Formula  Symmetry  Method  Calculated band gap [eV]  measured
romarchite (stannous oxide)  -  HSE  0.27  band gap = 0.7 eV (indirect, optical absorption)
CrCs3S4  Cm, no. 8  HSE  1.19  -
Cu2F5Na2  C2/m, no. 12  HSE  0.00  -
La3Rh8Au  R-3m  HSE  0.00  -
Ce5AsS4  I4/mmm  r²SCAN  0.00  -
Rb3Pb2NiF9  P-3m1  HSE  5.12  -
Gd3NaO14Sb2Ti2  C2/m, no. 12  HSE  4.11  -
Hf4In3Ta  I4/mmm, no. 139  r²SCAN  0.00  -